{"compound": "Ge7C", "space_group": "Cm", "method": "PBEsol", "lowest optical phonon at the zone centre (negative if imaginary) [cm⁻¹]": 48.96}
{"compound": "Ni2Al", "space_group": "Fd-3m, cubic", "system": "lattice fixed to that of Ni2In", "method": "HSE06", "remark": "doubtful: the run may have ended in a false, metastable or unconverged electronic or spin state", "lowest optical phonon at the zone centre (negative if imaginary) [cm⁻¹]": 79.18}
{"compound": "MgScTiCSn", "space_group": "Pmmm, orthorhombic", "system": "uniaxial strain ε = +0.75% along [010]", "method": "PBEsol", "lowest optical phonon at the zone centre (negative if imaginary) [cm⁻¹]": 126.2}
{"compound": "La2CoGa", "space_group": "R3m, rhombohedral", "method": "PET-OMat-S (machine-learned potential)", "lowest optical phonon at the zone centre (negative if imaginary) [cm⁻¹]": 80.49}
{"compound": "Sr2OPo", "space_group": "P4/nmm", "method": "PBEsol", "lowest optical phonon at the zone centre (negative if imaginary) [cm⁻¹]": 38.97, "mean electronic relative permittivity": 6.081, "long-wavelength refractive index (mean over directions)": 2.466}
{"compound": "Li3CeBi2", "space_group": "P-3m1", "system": "+0.75% biaxial strain in the (10-10) plane", "method": "r2SCAN", "lowest optical phonon at the zone centre (negative if imaginary) [cm⁻¹]": 62.79}
{"compound": "ZnIr2Ga", "space_group": "Fm-3m, cubic", "method": "AM05", "lowest optical phonon at the zone centre (negative if imaginary) [cm⁻¹]": 140.0}
{"compound": "Cs4RbCuO2Te", "space_group": "P4/mmm, tetragonal", "system": "+3.38% shear, axes [110] and [001]", "method": "PBEsol", "lowest optical phonon at the zone centre (negative if imaginary) [cm⁻¹]": 27.07}
{"compound": "antiperovskite Y3AlC", "method": "SevenNet-l3i5 (machine-learned potential)", "lowest optical phonon at the zone centre (negative if imaginary) [cm⁻¹]": 101.9}
{"compound": "SrInGeH", "space_group": "P3m1, trigonal", "method": "HISS", "lowest optical phonon at the zone centre (negative if imaginary) [cm⁻¹]": 98.81}
{"compound": "BeCdSe2", "space_group": "Pmc21, orthorhombic", "method": "PBEsol", "lowest optical phonon at the zone centre (negative if imaginary) [cm⁻¹]": 41.93, "mean electronic relative permittivity": 6.919, "long-wavelength refractive index (mean over directions)": 2.630}
{"compound": "TiRu2", "space_group": "Fd-3m", "system": "on the lattice of TiCo2", "method": "HISS+SOC", "lowest optical phonon at the zone centre (negative if imaginary) [cm⁻¹]": -168.2}
{"compound": "AgBi3S6", "space_group": "P-1", "method": "PBEsol", "lowest optical phonon at the zone centre (negative if imaginary) [cm⁻¹]": 30.02}
{"compound": "CdIn2SnAs4", "space_group": "I-42m, tetragonal", "method": "PBEsol", "lowest optical phonon at the zone centre (negative if imaginary) [cm⁻¹]": 44.51, "mean lattice thermal conductivity at 300 K [W/(m K)]": 11.67, "lattice thermal conductivity across the c axis at 300 K [W/(m K)]": 11.66, "lattice thermal conductivity along the c axis at 300 K [W/(m K)]": 11.69, "mean lattice thermal conductivity at 300 K with a single isotope of each element [W/(m K)]": 11.82}
{"compound": "dimolybdenum carbide", "space_group": "P-3m1, trigonal", "method": "PBEsol", "lowest optical phonon at the zone centre (negative if imaginary) [cm⁻¹]": 199.7}
{"compound": "Ba3Mg2Cu2As4", "space_group": "P-3m1, trigonal", "method": "r2SCAN", "lowest optical phonon at the zone centre (negative if imaginary) [cm⁻¹]": 47.52, "mean lattice thermal conductivity at 300 K [W/(m K)]": 2.608, "lattice thermal conductivity across the c axis at 300 K [W/(m K)]": 2.656, "lattice thermal conductivity along the c axis at 300 K [W/(m K)]": 2.511, "mean lattice thermal conductivity at 300 K with a single isotope of each element [W/(m K)]": 2.636}
{"compound": "Ge4SSeTe2", "space_group": "R3m, rhombohedral", "method": "r2SCAN", "lowest optical phonon at the zone centre (negative if imaginary) [cm⁻¹]": 40.99}
{"compound": "Sr2AuIn3", "space_group": "Cm, monoclinic", "method": "PET-OMat-S (machine-learned potential)", "lowest optical phonon at the zone centre (negative if imaginary) [cm⁻¹]": 48.19}
{"compound": "Sn3Se4TeS", "space_group": "Cm, monoclinic", "system": "lattice fixed to that of Pt3Se4TeS", "method": "rVV10", "lowest optical phonon at the zone centre (negative if imaginary) [cm⁻¹]": 34.29}
{"compound": "Sr4SnTe5", "space_group": "I4/mmm, tetragonal", "method": "PBEsol", "lowest optical phonon at the zone centre (negative if imaginary) [cm⁻¹]": -50.04}
{"compound": "HfZrZnGa", "space_group": "I-4m2, tetragonal", "method": "HSE06", "lowest optical phonon at the zone centre (negative if imaginary) [cm⁻¹]": 137.7}
{"compound": "TeAsBr", "space_group": "P3m1", "method": "BEEF-vdW", "lowest optical phonon at the zone centre (negative if imaginary) [cm⁻¹]": 64.94}
{"compound": "LaY2Cu", "space_group": "P4mm, tetragonal", "method": "BEEF-vdW", "lowest optical phonon at the zone centre (negative if imaginary) [cm⁻¹]": 87.31}
{"compound": "RhGaS", "space_group": "Pmn21, orthorhombic", "system": "uniaxial strain ε = -1% along [010]", "method": "HSE06", "lowest optical phonon at the zone centre (negative if imaginary) [cm⁻¹]": 86.98}